DFT results

compound, symmetry, case, theory, remark, result
ScAu5, #189, -, HISS, -, density of states within about 0.2 eV of the Fermi energy 0.388 states/eV per atom
ScAgTe2 (11-20), #160, 8.4 Å thick, HSE06, -, γ_surf 0.35 J m⁻²
TlNiGaF6, #149, "Tl_{i}^{0} defect, simulation box of 27 atoms", DD-RSH-CAM, -, calculated width of the largest electronic gap close to E_F 4.880 eV; calculated gap between the highest occupied and lowest unoccupied levels 0.000 eV; total magnetization of the cell 5 Bohr magnetons; maximum site-projected spin moment 1.873 Bohr magnetons
Bi6SeS5Te3, #8, -, GAM, doubtful: it includes the strain energy of another functional's geometry, "energy of mixing ΔE_mix (reference states: Bi2Se2Te and Bi2S2Te, both in space group R-3m) 0.128 meV atom⁻¹"
LiMgCl2Br, #11, -, PBEsol, -, bulk elastic modulus 20 GPa
Pd3NiS4, #84, "V_{S}^{0} defect, 32-atom cell, μ_i = μ_i(pure element)", SevenNet-l3i5 (machine-learned potential), -, energy of formation 2.00 eV
Sr2CaAg3 (10-10), #164, 4.6 Å thick, HSE06, doubtful: it includes the strain energy of another functional's geometry, γ_surf 0.54 J m⁻²
Mg7In4Sn, #164, "V_{Mg}^{0} defect (site 4 of 4), simulation box of 48 atoms", HSEsol, -, density of states within about 0.4 eV of the Fermi energy 0.321 states/eV per atom
U4Ir4TlIn, #83, -, PBEsol, -, ΔE_f -0.29 eV/atom
BiSbSi2O7, #5, -, GW (G0W0 from HSE06), -, calculated VBM–CBM gap 4.14 eV
RbPS3, #71, "V_{S}^{0} defect (3-fold site), 40-atom cell, μ_i = μ_i(pure element)", r2SCAN+D3(BJ)-ATM, doubtful: it includes the strain energy of another functional's geometry, energy of formation 1.20 eV
Rh2CuAl (110), #225, 4.2 Å thick, HSE06, -, calculated VBM–CBM gap 0.00 eV
ordered Ba0.75Ca0.25O, #221, -, PBEsol, -, V/N 19.2 Å³ per atom
Ag5Cu4, #164, "N_{i}^{0} defect, Cu-rich limit, 36-atom supercell", PET-OMAD-S (machine-learned potential), -, energy of formation 0.84 eV
TiBi2, -, "(101) film, about 9 Å thick, with Sb for the outermost Bi", mBEEF, -, density of states within about 0.2 eV of the Fermi energy 0.661 states/eV per atom
RbPt2S3, #166, "Ag_{Pt} defect (6-fold site), substitution level 1/8", HSE06, doubtful: it includes the strain energy of another functional's geometry, substitution energy E_sub 3.25 eV
Na2SrCoO4, I-4, "(100) surface, 5.7 Å film", r2SCAN+rVV10, doubtful: it includes the strain energy of another functional's geometry, γ_surf 0.88 J m⁻²
Y4GeBiTe2, #10, -, PET-MAD-S 1.6 (machine-learned potential), -, V/N 29.3 Å³ per atom
GaVO4 (110), #63, 13.8 Å thick, HSE06, -, calculated minimum direct band gap 1.744 eV
TiAlBr5Cl, #1, -, PBEsol, "doubtful: the cells may differ in a second way, such as a distortion that only some of them made, so their differences needn't come from the stated change", "energy of mixing ΔE_mix (reference states: TiAlBr6 and TiAlCl6, both in space group R-3) 5.485 meV atom⁻¹"
Co3Si, Pm-3m, "(311) surface, 10.4 Å film", r2SCAN, "doubtful: the cells may differ in a second way, such as a distortion that only some of them made, so their differences needn't come from the stated change", γ_surf 2.02 J m⁻²
Ag3Ga2, R-3, -, PET-MAD-S 1.6 (machine-learned potential), -, c11 93.97 GPa; c12 71.29 GPa; c13 62.79 GPa; c33 79.85 GPa; c44 -2.51 GPa
ordered Ba0.75Ca0.25, #123, -, HSE06, doubtful: it includes the strain energy of another functional's geometry, ΔE_f 0.02 eV/atom
CaIrGa4 (001), #51, 6.9 Å thick, HSE06, -, density of states within about 0.2 eV of the Fermi energy 0.712 states/eV per atom